{"compound": "a-In2O3", "system": "In atom (bonded to 5 O; 3.25 Å from the defect) at interstitial H (charge -1; as a hydroxyl; nearest metals In at 2.6 Å, In at 2.7 Å, In at 2.7 Å, In at 2.8 Å and In at 2.9 Å)", "method": "LAK on r2SCAN geometries", "remark": "such values missed their lab check, which had only other elements; a learned potential made the glass; it may ionize in a larger cell; metals trap two of the electrons, and in HSE06 such forms are almost never as stable as charge +1; includes a lasting rearrangement of the glass", "¹¹⁵In C_Q [MHz]": 183}
{"compound": "In-Ga-Zn oxide (amorphous, 2:1:3 metal atomic ratio)", "system": "In atom (bonded to 5 O at 2.02 to 2.24 Å), defect-free, melt-quenched sample 7", "method": "HSE06 on r2SCAN geometries", "remark": "such values missed their lab check, which had only other elements; a learned potential made the glass; the sign means little, as η is near 1", "¹¹⁵In C_Q [MHz]": -254}
{"compound": "amorphous indium gallium oxide with an atomic In:Ga ratio of 3:1", "system": "In atom (bonded to 5 O; to 6 O without the defect; 2.88 Å from the defect) at interstitial H (charge -1; as H on metal; nearest metals In at 1.8 Å, In at 1.9 Å, In at 2.9 Å, In at 3.2 Å and In at 3.3 Å)", "method": "r2SCAN meta-GGA", "remark": "such values missed their lab check, which had only other elements; a learned potential made the glass; usually not the lowest form at this charge", "¹¹⁵In C_Q [MHz]": -198, "EFG tensor asymmetry": 0.86}
{"compound": "amorphous indium gallium oxide with an atomic In:Ga ratio of 2:1", "system": "In atom (neighbours O at 2.13, 2.16, 2.19 and 2.20 Å; H at 1.83 Å; nearest metal Ga at 3.04 Å; 1.82 Å from the defect) at an O vacancy holding one H (charge -1; as H on metal; the missing O was bonded to 4 In; nearest metals In at 2.0 Å, In at 2.2 Å, In at 2.4 Å, In at 2.6 Å and Ga at 3.4 Å)", "method": "LAK on r2SCAN geometries", "remark": "such values missed their lab check, which had only other elements; a learned potential made the glass; it may ionize in a larger cell; metals trap two of the electrons, and in HSE06 such forms are almost never as stable as charge +1; includes a lasting rearrangement of the glass", "¹¹⁵In C_Q [MHz]": -181, "EFG tensor asymmetry": 0.87}
{"compound": "In-Ga-Zn oxide (amorphous, 3:1:1 metal atomic ratio)", "system": "In atom (with a share of the trapped electrons; neighbours O at 2.03, 2.26 and 2.30 Å; nearest metal Ga at 2.66 Å; 1.45 Å from the defect) at an O vacancy (charge 0; the missing O was bonded to 2 In and 1 Ga; nearest metals In at 1.4 Å, Ga at 1.8 Å, In at 2.9 Å, In at 3.3 Å and Zn at 3.5 Å)", "method": "r2SCAN meta-GGA", "remark": "such values missed their lab check, which had only other elements; a learned potential made the glass; includes a lasting rearrangement of the glass", "¹¹⁵In C_Q [MHz]": -519, "EFG tensor asymmetry": 0.42}
{"compound": "amorphous indium zinc oxide with an atomic In:Zn ratio of 5:1", "system": "In atom (bonded to 6 O; 3.60 Å from the defect) at an O vacancy (charge +2; the missing O was bonded to 3 In; nearest metals In at 2.3 Å, In at 2.5 Å, In at 3.2 Å, In at 3.6 Å and In at 3.7 Å)", "method": "LAK on r2SCAN geometries", "remark": "such values missed their lab check, which had only other elements; a learned potential made the glass; includes a lasting rearrangement of the glass", "¹¹⁵In C_Q [MHz]": 137}
{"compound": "amorphous In-Zn oxide (In:Zn = 1:1)", "system": "In atom (bonded to 5 O and 1 H; to 6 O without the defect; 2.44 Å from the defect) at an O vacancy with one H 4.2 Å away (charge +1; as H on metal; the missing O was bonded to 3 In and 1 Zn; the metals nearest to the vacant site are In at 2.0 Å, In at 2.3 Å, In at 2.5 Å, Zn at 2.6 Å and Zn at 2.6 Å)", "method": "HSE06 on r2SCAN geometries", "remark": "such values missed their lab check, which had only other elements; a learned potential made the glass", "¹¹⁵In C_Q [MHz]": -376}
{"compound": "amorphous In-Zn oxide (In:Zn = 1:2)", "system": "In atom (bonded to 6 O at 2.13 to 2.26 Å), defect-free, quenched sample 3", "method": "r2SCAN meta-GGA", "remark": "such values missed their lab check, which had only other elements; a learned potential made the glass", "¹¹⁵In C_Q [MHz]": -116, "EFG tensor asymmetry": 0.23}
{"compound": "In-Ga-Zn oxide (amorphous, 1:2:1 metal atomic ratio)", "system": "In atom (bonded to 6 O; 3.68 Å from the defect) at interstitial H (charge -1; as H on metal; nearest metals Ga at 1.5 Å, Ga at 2.6 Å, Ga at 2.8 Å, Ga at 3.4 Å and Zn at 3.4 Å)", "method": "r2SCAN meta-GGA", "remark": "such values missed their lab check, which had only other elements; a learned potential made the glass; usually not the lowest form at this charge; includes a lasting rearrangement of the glass", "¹¹⁵In C_Q [MHz]": 192, "EFG tensor asymmetry": 0.42}
{"compound": "amorphous In-Ga-Zn oxide (In:Ga:Zn = 2:1:1)", "system": "In atom (bonded to 6 O; 3.75 Å from the defect) at an O vacancy (charge +2; the missing O was bonded to 3 In and 1 Zn; nearest metals In at 2.2 Å, In at 2.4 Å, In at 2.4 Å, Zn at 2.9 Å and Ga at 3.5 Å)", "method": "LAK on r2SCAN geometries", "remark": "such values missed their lab check, which had only other elements; a learned potential made the glass; includes a lasting rearrangement of the glass", "¹¹⁵In C_Q [MHz]": 83}
{"compound": "In-Ga-Zn oxide (amorphous, 5:1:6 metal atomic ratio)", "system": "In atom (neighbours O at 2.06, 2.15, 2.18 and 2.32 Å; H at 1.81 Å; nearest metal Zn at 3.10 Å; 1.81 Å from the defect) at an O vacancy with one H 2.5 Å away (charge -1; as H on metal; the missing O was bonded to 3 In; the metals nearest to the vacant site are In at 1.9 Å, In at 2.2 Å, In at 2.4 Å, In at 2.5 Å and Ga at 3.6 Å)", "method": "LAK on r2SCAN geometries", "remark": "such values missed their lab check, which had only other elements; a learned potential made the glass; it may ionize in a larger cell; metals trap two of the electrons, and in HSE06 such forms are almost never as stable as charge +1; includes a lasting rearrangement of the glass", "¹¹⁵In C_Q [MHz]": -187, "EFG tensor asymmetry": 0.89}
{"compound": "In-Ga-Zn oxide (amorphous, 5:1:3 metal atomic ratio)", "system": "In atom (bonded to 5 O; 2.84 Å from the defect) at an O vacancy (charge 0; the missing O was bonded to 3 In and 1 Zn; nearest metals Zn at 1.7 Å, In at 2.0 Å, In at 2.2 Å, In at 2.8 Å and Zn at 3.0 Å)", "method": "r2SCAN meta-GGA", "remark": "such values missed their lab check, which had only other elements; a learned potential made the glass; it may ionize in a larger cell", "¹¹⁵In C_Q [MHz]": -307, "EFG tensor asymmetry": 0.34}